Crystal  System  Functional  Remark  Binding energy Eb of the bromine 3d5/2 level with respect to the vacuum level of the surface without adsorbates (calibrated to one measured line) [eV]
hydroxylated m-ZrO2(-111) at a bridging OH coverage of 4.5 nm⁻²  Br atom (in Br3Zr; bonded to Zr, and to Zr of the surface; accepting an H bond from O) of the adsorbed product of the step O-H* + ZrBr4 → O-ZrBr3* + HBr, at a coverage of 0.75/nm²  HSE06 ΔSCF on r2SCAN+rVV10 geometries  its lab check passed, but had no case like this; the product may have lower forms  73.63